Computed values

When CrO(PO4) (Pnma) is calculated with r²SCAN+U+rVV10, the max. atomic moment is 0.83 Bohr magnetons, the Js is 0.00 T and the energy gain of the FM state over the most stable alternative spin configuration is -6 meV per magnetic atom. When Cd2MnTe3 (P3m1) is calculated with r²SCAN+rVV10, the max. atomic moment is 4.39 Bohr magnetons, the Js is 0.00 T and the energy gain of the FM state over the most stable alternative spin configuration is -44 meV per magnetic atom. When V3Te4 (C2/m) is calculated with r²SCAN+rVV10 (remark: the magnetic order is undecided), the max. atomic moment is 2.15 Bohr magnetons, the Js is 0.00 T, the magnitude of the spin polarisation of the Fermi-level density of states is 0.00 % and the energy gain of the FM state over the most stable alternative spin configuration is -3 meV per magnetic atom. We ran r2SCAN on ThCo2Sn2 (P4/nmm) and found that its max. atomic moment is 1.35 Bohr magnetons, its Js is 0.00 T and its magnitude of the spin polarisation of the Fermi-level density of states is 0.00 %.